Computed values

Q: What does vdW-DF give for the magnesium telluride MgTe (R-3m)?
A: The frequency of the lowest Γ-point optical mode (negative values denote imaginary frequencies) is 60.34 cm⁻¹.

Q: What does LDA give for La2AsTe (R-3m) (+1% biaxial strain in the (11-20) plane, other dimensions held)?
A: The frequency of the lowest Γ-point optical mode (negative values denote imaginary frequencies) is 99.33 cm⁻¹.

Q: What does HSE06 give for the yttrium zinc titanium oxide Y2ZnTiO6 (R-3)?
A: The frequency of the lowest Γ-point optical mode (negative values denote imaginary frequencies) is 69.23 cm⁻¹.

Task: estimate the PBEsol result for PdPbF6 (R-3) (+1% biaxial strain in the (0001) plane).
Answer: frequency of the lowest Γ-point optical mode (negative values denote imaginary frequencies) 84.37 cm⁻¹, average electronic part of the relative permittivity 3.950 and n_avg (long-wavelength limit, mean over directions) 1.988

Task: estimate the PBEsol result for intermetallic Ti2TaCu6 (P6/mmm).
Answer: frequency of the lowest Γ-point optical mode (negative values denote imaginary frequencies) 95.10 cm⁻¹, ab-plane electron-phonon resistivity at 300 K 25.33 micro-ohm cm, phonon-induced electrical resistivity in the c direction at 300 K 11.27 micro-ohm cm, electron-phonon coupling strength λ 0.325 and electronic mean free path ℓ at 300 K 7.130 nm

Task: estimate the PBEsol result for the lanthanum thallium selenide LaTlSe2 (R-3m).
Answer: frequency of the lowest Γ-point optical mode (negative values denote imaginary frequencies) 43.99 cm⁻¹

Q: What does r2SCAN give for intermetallic Cu3Al (Imm2) (at the lattice parameters of Ag3Al)?
A: The frequency of the lowest Γ-point optical mode (negative values denote imaginary frequencies) is 50.04 cm⁻¹.

Task: estimate the PET-MAD-S 1.6 (machine-learned potential) result for the lithium copper aluminum sulfide LiCuAl2S4 (I-4).
Answer: frequency of the lowest Γ-point optical mode (negative values denote imaginary frequencies) 94.95 cm⁻¹